Relaxed structures from a DFT study of the reaction SbH3(g) → SbH2* + H* (dissociative adsorption) at the two atoms of the upper terrace's last dimer (bare Si and bare Si) on otherwise H-covered Si(001)-2×1 with rebonded SB steps

They can include metastable forms and reference structures, such as a clean host or a free molecule. Learned potentials proposed many of the starting structures, and made any amorphous part.

A slab (H93SbSi204), relaxed in r2SCAN+rVV10 with the first 128 atoms held:
298
Lattice="15.3748 0 0 0 30.7495 0 0 0 25" pbc="T T F"
H 1.922 0.789 6
H 5.766 0.789 6
H 9.609 0.789 6
H 13.453 0.789 6
H 1.922 3.055 6
H 5.766 3.055 6
H 9.609 3.055 6
H 13.453 3.055 6
H 1.922 4.633 6
H 5.766 4.633 6
H 9.609 4.633 6
H 13.453 4.633 6
H 1.922 6.899 6
H 5.766 6.899 6
H 9.609 6.899 6
H 13.453 6.899 6
H 1.922 8.476 6
H 5.766 8.476 6
H 9.609 8.476 6
H 13.453 8.476 6
H 1.922 10.742 6
H 5.766 10.742 6
H 9.609 10.742 6
H 13.453 10.742 6
H 1.922 12.32 6
H 5.766 12.32 6
H 9.609 12.32 6
H 13.453 12.32 6
H 1.922 14.586 6
H 5.766 14.586 6
H 9.609 14.586 6
H 13.453 14.586 6
H 1.922 16.164 6
H 5.766 16.164 6
H 9.609 16.164 6
H 13.453 16.164 6
H 1.922 18.43 6
H 5.766 18.43 6
H 9.609 18.43 6
H 13.453 18.43 6
H 1.922 20.007 6
H 5.766 20.007 6
H 9.609 20.007 6
H 13.453 20.007 6
H 1.922 22.273 6
H 5.766 22.273 6
H 9.609 22.273 6
H 13.453 22.273 6
H 1.922 23.851 6
H 5.766 23.851 6
H 9.609 23.851 6
H 13.453 23.851 6
H 1.922 26.117 6
H 5.766 26.117 6
H 9.609 26.117 6
H 13.453 26.117 6
H 1.922 27.695 6
H 5.766 27.695 6
H 9.609 27.695 6
H 13.453 27.695 6
H 1.922 29.961 6
H 5.766 29.961 6
H 9.609 29.961 6
H 13.453 29.961 6
Si 1.922 1.922 6.968
Si 5.766 1.922 6.968
Si 9.609 1.922 6.968
Si 13.453 1.922 6.968
Si 1.922 5.766 6.968
Si 5.766 5.766 6.968
Si 9.609 5.766 6.968
Si 13.453 5.766 6.968
Si 1.922 9.609 6.968
Si 5.766 9.609 6.968
Si 9.609 9.609 6.968
Si 13.453 9.609 6.968
Si 1.922 13.453 6.968
Si 5.766 13.453 6.968
Si 9.609 13.453 6.968
Si 13.453 13.453 6.968
Si 1.922 17.297 6.968
Si 5.766 17.297 6.968
Si 9.609 17.297 6.968
Si 13.453 17.297 6.968
Si 1.922 21.14 6.968
Si 5.766 21.14 6.968
Si 9.609 21.14 6.968
Si 13.453 21.14 6.968
Si 1.922 24.984 6.968
Si 5.766 24.984 6.968
Si 9.609 24.984 6.968
Si 13.453 24.984 6.968
Si 1.922 28.828 6.968
Si 5.766 28.828 6.968
Si 9.609 28.828 6.968
Si 13.453 28.828 6.968
Si 0 1.922 8.327
Si 3.844 1.922 8.327
Si 7.687 1.922 8.327
Si 11.531 1.922 8.327
Si 0 5.766 8.327
Si 3.844 5.766 8.327
Si 7.687 5.766 8.327
Si 11.531 5.766 8.327
Si 0 9.609 8.327
Si 3.844 9.609 8.327
Si 7.687 9.609 8.327
Si 11.531 9.609 8.327
Si 0 13.453 8.327
Si 3.844 13.453 8.327
Si 7.687 13.453 8.327
Si 11.531 13.453 8.327
Si 0 17.297 8.327
Si 3.844 17.297 8.327
Si 7.687 17.297 8.327
Si 11.531 17.297 8.327
Si 0 21.14 8.327
Si 3.844 21.14 8.327
Si 7.687 21.14 8.327
Si 11.531 21.14 8.327
Si 0 24.984 8.327
Si 3.844 24.984 8.327
Si 7.687 24.984 8.327
Si 11.531 24.984 8.327
Si 0 28.828 8.327
Si 3.844 28.828 8.327
Si 7.687 28.828 8.327
Si 11.531 28.828 8.327
Si 0 3.844 9.63
Si 3.843 3.844 9.63
Si 7.688 3.844 9.63
Si 11.531 3.844 9.63
Si 3.859 11.525 9.613
Si 7.668 11.525 9.614
Si 11.549 11.527 9.617
Si 15.354 11.526 9.614
Si 3.863 26.911 9.615
Si 7.668 26.911 9.615
Si 11.551 26.911 9.615
Si 15.355 26.911 9.615
Si 3.865 15.381 9.669
Si 7.667 15.381 9.671
Si 11.555 15.381 9.672
Si 15.347 15.381 9.672
Si 3.875 19.218 9.71
Si 7.659 19.217 9.713
Si 11.566 19.218 9.713
Si 15.341 19.218 9.712
Si 3.869 23.057 9.667
Si 7.663 23.058 9.666
Si 11.557 23.057 9.668
Si 15.35 23.057 9.668
Si 3.844 7.717 9.793
Si 7.685 7.717 9.793
Si 11.533 7.717 9.794
Si 15.373 7.717 9.793
Si 3.846 30.719 9.794
Si 7.685 30.719 9.794
Si 11.533 30.719 9.794
Si 15.373 30.719 9.794
Si 1.922 3.843 10.944
Si 5.765 3.842 10.944
Si 9.609 3.843 10.944
Si 13.453 3.843 10.944
Si 1.919 11.496 10.868
Si 9.607 11.495 10.871
Si 9.609 23.06 10.949
Si 1.922 26.941 10.869
Si 9.609 26.942 10.868
Si 5.763 11.572 10.951
Si 13.453 11.579 10.958
Si 1.919 15.383 10.956
Si 9.611 15.383 10.962
Si 1.921 19.218 11.008
Si 9.614 19.217 11.013
Si 1.923 23.058 10.951
Si 5.766 26.859 10.957
Si 13.453 26.857 10.958
Si 5.766 15.429 11.067
Si 13.451 15.431 11.082
Si 5.766 23.013 11.069
Si 13.454 23.009 11.073
Si 1.921 7.756 11.233
Si 5.764 7.773 11.242
Si 9.609 7.755 11.232
Si 13.454 7.775 11.243
Si 5.767 19.222 11.17
Si 13.454 19.215 11.179
Si 1.922 30.679 11.234
Si 5.766 30.659 11.245
Si 9.609 30.68 11.234
Si 13.453 30.659 11.245
Si 1.918 13.393 12.16
Si 9.614 13.396 12.17
Si 1.922 25.044 12.16
Si 9.61 25.045 12.16
Si 5.752 13.465 12.323
Si 13.452 13.467 12.34
Si 1.917 17.27 12.31
Si 9.626 17.268 12.321
Si 1.924 21.17 12.301
Si 9.609 21.173 12.3
Si 5.766 24.968 12.336
Si 13.453 24.967 12.338
Si 1.922 2.009 12.428
Si 5.765 2.003 12.426
Si 9.609 2.01 12.428
Si 13.453 2.003 12.426
Si 1.922 5.677 12.428
Si 5.765 5.682 12.426
Si 9.609 5.676 12.428
Si 13.453 5.683 12.426
Si 1.92 9.847 12.524
Si 9.609 9.84 12.52
Si 5.762 17.274 12.546
Si 5.767 21.17 12.55
Si 1.922 28.589 12.525
Si 9.609 28.59 12.524
Si 5.76 9.871 12.553
Si 13.454 9.875 12.556
Si 13.454 17.274 12.574
Si 13.455 21.165 12.556
Si 5.766 28.559 12.559
Si 13.453 28.558 12.559
Si 7.729 13.11 13.546
Si 3.845 2.638 13.641
Si 7.686 2.638 13.641
Si 11.533 2.638 13.641
Si 15.373 2.638 13.641
Si 3.845 5.048 13.642
Si 7.686 5.049 13.641
Si 11.533 5.049 13.641
Si 15.373 5.049 13.642
Si 0.062 13.131 13.569
Si 3.779 13.129 13.563
Si 11.472 13.114 13.572
Si 0.063 25.304 13.567
Si 3.782 25.305 13.566
Si 7.75 25.306 13.566
Si 11.469 25.306 13.566
Si 0.023 10.632 13.736
Si 3.819 10.631 13.734
Si 7.706 10.618 13.728
Si 11.508 10.621 13.733
Si 0.024 27.803 13.736
Si 3.82 27.803 13.736
Si 7.711 27.804 13.735
Si 11.507 27.804 13.735
Si 0.116 17.185 13.825
Si 3.732 17.183 13.798
Si 7.793 17.187 13.796
Si 11.427 17.184 13.843
Si 0.12 21.26 13.801
Si 3.733 21.261 13.797
Si 7.801 21.264 13.798
Si 11.414 21.266 13.798
Si 8.402 15.058 14.808
Si 10.8 15.045 14.894
Si 0.728 15.062 14.9
Si 3.145 15.066 14.893
Si 0.715 23.372 14.9
Si 3.135 23.372 14.899
Si 8.398 23.374 14.899
Si 10.818 23.375 14.9
H -0.001 2.112 15.039
H 3.844 2.111 15.039
H 7.687 2.112 15.039
H 11.532 2.112 15.039
H -0.001 5.575 15.039
H 3.845 5.575 15.039
H 7.686 5.576 15.039
H 11.532 5.576 15.039
Si 0.732 19.231 14.982
Si 3.144 19.224 14.973
Si 8.391 19.227 14.976
Si 10.804 19.24 14.981
H 0.038 10.139 15.145
H 3.805 10.141 15.144
H 7.721 10.138 15.142
H 11.492 10.128 15.142
H 0.04 28.294 15.145
H 3.805 28.294 15.145
H 7.727 28.295 15.145
H 11.492 28.295 15.145
H 0.279 15.043 16.324
H 11.23 14.989 16.322
H 3.627 15.065 16.307
H 0.23 23.37 16.313
H 3.621 23.37 16.311
H 7.911 23.372 16.312
H 11.304 23.372 16.312
H 3.638 19.224 16.383
H 7.9 19.226 16.387
H 0.263 19.255 16.398
H 11.278 19.281 16.396
Sb 13.293 16.967 17.316
H 13.442 15.372 17.927
H 11.749 17.112 18.048

A slab (H93SbSi204), relaxed in r2SCAN+rVV10 with the first 128 atoms held:
298
Lattice="15.3748 0 0 0 30.7495 0 0 0 25" pbc="T T F"
H 1.922 0.789 6
H 5.766 0.789 6
H 9.609 0.789 6
H 13.453 0.789 6
H 1.922 3.055 6
H 5.766 3.055 6
H 9.609 3.055 6
H 13.453 3.055 6
H 1.922 4.633 6
H 5.766 4.633 6
H 9.609 4.633 6
H 13.453 4.633 6
H 1.922 6.899 6
H 5.766 6.899 6
H 9.609 6.899 6
H 13.453 6.899 6
H 1.922 8.476 6
H 5.766 8.476 6
H 9.609 8.476 6
H 13.453 8.476 6
H 1.922 10.742 6
H 5.766 10.742 6
H 9.609 10.742 6
H 13.453 10.742 6
H 1.922 12.32 6
H 5.766 12.32 6
H 9.609 12.32 6
H 13.453 12.32 6
H 1.922 14.586 6
H 5.766 14.586 6
H 9.609 14.586 6
H 13.453 14.586 6
H 1.922 16.164 6
H 5.766 16.164 6
H 9.609 16.164 6
H 13.453 16.164 6
H 1.922 18.43 6
H 5.766 18.43 6
H 9.609 18.43 6
H 13.453 18.43 6
H 1.922 20.007 6
H 5.766 20.007 6
H 9.609 20.007 6
H 13.453 20.007 6
H 1.922 22.273 6
H 5.766 22.273 6
H 9.609 22.273 6
H 13.453 22.273 6
H 1.922 23.851 6
H 5.766 23.851 6
H 9.609 23.851 6
H 13.453 23.851 6
H 1.922 26.117 6
H 5.766 26.117 6
H 9.609 26.117 6
H 13.453 26.117 6
H 1.922 27.695 6
H 5.766 27.695 6
H 9.609 27.695 6
H 13.453 27.695 6
H 1.922 29.961 6
H 5.766 29.961 6
H 9.609 29.961 6
H 13.453 29.961 6
Si 1.922 1.922 6.968
Si 5.766 1.922 6.968
Si 9.609 1.922 6.968
Si 13.453 1.922 6.968
Si 1.922 5.766 6.968
Si 5.766 5.766 6.968
Si 9.609 5.766 6.968
Si 13.453 5.766 6.968
Si 1.922 9.609 6.968
Si 5.766 9.609 6.968
Si 9.609 9.609 6.968
Si 13.453 9.609 6.968
Si 1.922 13.453 6.968
Si 5.766 13.453 6.968
Si 9.609 13.453 6.968
Si 13.453 13.453 6.968
Si 1.922 17.297 6.968
Si 5.766 17.297 6.968
Si 9.609 17.297 6.968
Si 13.453 17.297 6.968
Si 1.922 21.14 6.968
Si 5.766 21.14 6.968
Si 9.609 21.14 6.968
Si 13.453 21.14 6.968
Si 1.922 24.984 6.968
Si 5.766 24.984 6.968
Si 9.609 24.984 6.968
Si 13.453 24.984 6.968
Si 1.922 28.828 6.968
Si 5.766 28.828 6.968
Si 9.609 28.828 6.968
Si 13.453 28.828 6.968
Si 0 1.922 8.327
Si 3.844 1.922 8.327
Si 7.687 1.922 8.327
Si 11.531 1.922 8.327
Si 0 5.766 8.327
Si 3.844 5.766 8.327
Si 7.687 5.766 8.327
Si 11.531 5.766 8.327
Si 0 9.609 8.327
Si 3.844 9.609 8.327
Si 7.687 9.609 8.327
Si 11.531 9.609 8.327
Si 0 13.453 8.327
Si 3.844 13.453 8.327
Si 7.687 13.453 8.327
Si 11.531 13.453 8.327
Si 0 17.297 8.327
Si 3.844 17.297 8.327
Si 7.687 17.297 8.327
Si 11.531 17.297 8.327
Si 0 21.14 8.327
Si 3.844 21.14 8.327
Si 7.687 21.14 8.327
Si 11.531 21.14 8.327
Si 0 24.984 8.327
Si 3.844 24.984 8.327
Si 7.687 24.984 8.327
Si 11.531 24.984 8.327
Si 0 28.828 8.327
Si 3.844 28.828 8.327
Si 7.687 28.828 8.327
Si 11.531 28.828 8.327
Si 0 3.844 9.63
Si 3.843 3.844 9.63
Si 7.688 3.844 9.63
Si 11.531 3.844 9.63
Si 3.862 11.526 9.614
Si 7.671 11.527 9.617
Si 11.55 11.527 9.617
Si 15.354 11.526 9.615
Si 3.863 26.911 9.616
Si 7.668 26.911 9.615
Si 11.551 26.911 9.616
Si 15.355 26.911 9.616
Si 3.867 15.381 9.668
Si 7.664 15.38 9.67
Si 11.554 15.38 9.671
Si 15.348 15.381 9.671
Si 3.876 19.219 9.71
Si 7.657 19.218 9.711
Si 11.566 19.219 9.711
Si 15.342 19.219 9.711
Si 3.868 23.057 9.668
Si 7.662 23.057 9.668
Si 11.556 23.057 9.668
Si 15.35 23.057 9.669
Si 3.845 7.717 9.793
Si 7.685 7.717 9.794
Si 11.533 7.717 9.794
Si 15.373 7.717 9.794
Si 3.846 30.719 9.794
Si 7.685 30.719 9.794
Si 11.533 30.719 9.794
Si 15.373 30.719 9.794
Si 1.922 3.843 10.944
Si 5.766 3.843 10.944
Si 9.609 3.843 10.944
Si 13.453 3.843 10.944
Si 1.921 11.496 10.868
Si 9.61 11.499 10.876
Si 1.922 26.94 10.869
Si 9.609 26.941 10.868
Si 5.765 11.574 10.953
Si 13.453 11.58 10.958
Si 1.92 15.381 10.954
Si 9.608 15.382 10.959
Si 1.922 19.218 11.006
Si 9.612 19.22 11.008
Si 1.922 23.056 10.953
Si 9.609 23.059 10.951
Si 5.765 26.858 10.957
Si 13.453 26.857 10.958
Si 5.765 15.429 11.069
Si 13.451 15.429 11.078
Si 5.765 23.011 11.071
Si 13.453 23.009 11.073
Si 1.922 7.757 11.233
Si 5.765 7.774 11.243
Si 9.609 7.755 11.233
Si 13.454 7.776 11.244
Si 5.766 19.221 11.171
Si 13.454 19.217 11.176
Si 1.922 30.679 11.234
Si 5.765 30.659 11.245
Si 9.609 30.68 11.234
Si 13.453 30.659 11.245
Si 1.921 13.392 12.16
Si 9.616 13.401 12.176
Si 1.922 25.043 12.161
Si 9.609 25.045 12.16
Si 5.756 13.468 12.327
Si 13.454 13.468 12.341
Si 1.919 17.269 12.306
Si 9.616 17.269 12.31
Si 1.922 21.168 12.303
Si 9.608 21.172 12.301
Si 5.765 24.968 12.337
Si 13.453 24.967 12.338
Si 1.922 2.009 12.428
Si 5.765 2.003 12.426
Si 9.609 2.009 12.428
Si 13.453 2.003 12.426
Si 1.922 5.677 12.428
Si 5.765 5.683 12.426
Si 9.609 5.676 12.428
Si 13.453 5.684 12.426
Si 1.921 9.848 12.524
Si 9.611 9.846 12.525
Si 1.922 28.588 12.525
Si 9.609 28.589 12.525
Si 5.763 9.874 12.555
Si 13.455 9.877 12.557
Si 5.762 17.274 12.55
Si 13.454 17.274 12.564
Si 5.765 21.167 12.553
Si 13.453 21.165 12.556
Si 5.765 28.558 12.559
Si 13.453 28.558 12.559
Si -0.002 2.638 13.641
Si 3.845 2.638 13.641
Si 7.686 2.638 13.641
Si 11.533 2.638 13.641
Si 3.845 5.049 13.642
Si 7.686 5.048 13.641
Si 11.533 5.049 13.641
Si 15.373 5.049 13.641
Si 0.064 13.132 13.569
Si 3.78 13.13 13.564
Si 7.733 13.117 13.554
Si 11.476 13.123 13.579
Si 0.062 25.303 13.567
Si 3.781 25.304 13.567
Si 7.749 25.305 13.566
Si 11.468 25.306 13.567
Si 0.024 10.633 13.736
Si 3.82 10.632 13.734
Si 7.707 10.624 13.733
Si 11.511 10.627 13.737
Si 0.024 27.802 13.736
Si 3.82 27.802 13.736
Si 7.711 27.803 13.736
Si 11.507 27.804 13.736
Si 0.116 17.179 13.813
Si 3.73 17.181 13.801
Si 7.795 17.184 13.798
Si 11.419 17.188 13.817
Si 0.116 21.257 13.804
Si 3.729 21.257 13.802
Si 7.802 21.261 13.801
Si 11.414 21.264 13.8
Si 8.413 15.062 14.823
Si 0.725 15.063 14.901
Si 3.142 15.065 14.895
Si 10.812 15.065 14.895
Si 0.712 23.37 14.9
Si 3.133 23.37 14.9
Si 8.398 23.373 14.9
Si 10.818 23.374 14.9
H -0.001 2.112 15.039
H 3.844 2.111 15.039
H 7.687 2.112 15.039
H 11.532 2.112 15.039
H -0.001 5.575 15.039
H 3.845 5.575 15.039
H 7.687 5.575 15.039
H 11.532 5.575 15.039
Si 0.72 19.22 14.981
Si 3.134 19.219 14.979
Si 8.395 19.224 14.977
Si 10.809 19.231 14.975
H 0.04 10.14 15.145
H 3.805 10.142 15.144
H 7.722 10.141 15.145
H 11.496 10.132 15.145
H 0.039 28.293 15.146
H 3.804 28.293 15.146
H 7.727 28.295 15.145
H 11.491 28.295 15.145
H 13.493 17.016 16.109
H 0.263 15.057 16.32
H 3.627 15.064 16.307
H 11.274 15.059 16.316
H 0.228 23.369 16.314
H 3.617 23.369 16.313
H 7.912 23.372 16.313
H 11.304 23.371 16.313
H 0.231 19.223 16.394
H 3.627 19.22 16.389
H 7.905 19.223 16.388
H 11.293 19.245 16.39
Sb 13.248 17.124 17.807
H 13.551 15.443 17.959
